Hf5Ir2Cu3AlSn4 (P1), temperature: 300, doping: 20 / r²SCAN / n-type N<sub>v</sub>*K* at 300 K and a carrier density of 10²⁰ cm⁻³ 2.8 / thermoelectric power factor (PF) anisotropy ratio, best/worst axis, with electron doping optimized for the best axis (T = 300 K) 3.6 / complexity factor N<sub>v</sub>*K* at a hole doping level of 10²⁰ cm⁻³ and T = 300 K 2.6 / p-type power factor anisotropy at 300 K (best-axis peak over worst-axis value at the same doping) 1.1 / two-signed Seebeck coefficient S (T = 300 K) 0.0 μV K⁻¹
HfAl4C4 (P63mc), temperature: 300, doping: 20 / r²SCAN / n-type N<sub>v</sub>*K* at 300 K and a carrier density of 10²⁰ cm⁻³ 10.1 / thermoelectric power factor (PF) anisotropy ratio, best/worst axis, with electron doping optimized for the best axis (T = 300 K) 1000 / complexity factor N<sub>v</sub>*K* at a hole doping level of 10²⁰ cm⁻³ and T = 300 K 1.8 / p-type power factor anisotropy at 300 K (best-axis peak over worst-axis value at the same doping) 3.1 / two-signed Seebeck coefficient S (T = 300 K) 336 μV K⁻¹